LC-ωPBE-D3(BJ)/SMD//B3LYP-D4 run on conversion of In(OH)2(OInF(OH)(H2O))(H2O) into InF2(OH)(H2O) and In(OH)3(H2O) by reaction with HF in water, undissociated molecules at 1 mol/L in pure water, no explicit solvent (remark: checked against only a few measurements; the continuum hydrates HF too weakly) finished: free energy of reaction ΔGr (T = 25 °C) = -2.4 kJ mol⁻¹